crystal & space group & system & method & result \\
\hline
trigonal NV$_2$ & P$\bar{3}$1m & vacancy-mediated migration of Ge, on V's site, paired with a vacancy of V & r2SCAN & Bader charge of Ge (in the lowest state) -0.82 e; magnetic moment of Ge (in the lowest state) 0 μB; relaxation volume (in the lowest state) 3.3 Å³; shortest Ge-V distance (in the lowest state) 2.38 Å; shortest Ge-N distance (in the lowest state) 2.92 Å \\
tetragonal Al$_3$Nb & I4/mmm & Ge dopant on an Al site (GeAl), the lowest of the inequivalent sites & r2SCAN & Bader charge of Ge -1.37 e; magnetic moment of Ge 0 μB; relaxation volume -1.1 Å³; shortest Ge-Al distance 2.72 Å; shortest Ge-Nb distance 2.85 Å \\
W2C & P-31m & Ge on C's site, the lowest of the inequivalent sites & r2SCAN & Bader charge of Ge -0.50 e; magnetic moment of Ge 0 μB; relaxation volume 13.3 Å³; shortest Ge-W distance 2.32 Å \\
Ru2Al3 & I4/mmm & Ge migration by the vacancy mechanism, on Al's site, paired with a vacancy of Al & r2SCAN & Bader charge of Ge (at the transition state) -0.34 e; magnetic moment of Ge (at the transition state) 0 μB; relaxation volume (at the transition state) -5.8 Å³; shortest Ge-Ru distance (at the transition state) 2.48 Å; shortest Ge-Al distance (at the transition state) 2.57 Å \\